First-principles data

near-interface oxygen vacancy in a-La2O3/a-HfO2, 1.2 Å into the amorphous La2O3 from interface 1, at a site bonded to 1 Hf + 3 La by HSE (remark: one site in one model; shallow levels aren't counted; includes a wider rearrangement of the stack; a lower structure may be missing) => most stable defect charge state with the Fermi energy at the amorphous La2O3 valence-band edge 2 e, equilibrium charge state at E_F = E_C in a-La2O3 -2 e
V_O–S complex near the a-La2O3/a-SiO2 interface, 0.5 Å into the amorphous La2O3 from interface 1 by TASK (remark: one site in one model; shallow levels aren't counted; includes a wider rearrangement of the stack; its depth differs with its charge) => most stable defect charge state with the Fermi energy at the amorphous La2O3 valence-band edge 2 e, equilibrium charge state at E_F = E_C in a-La2O3 -2 e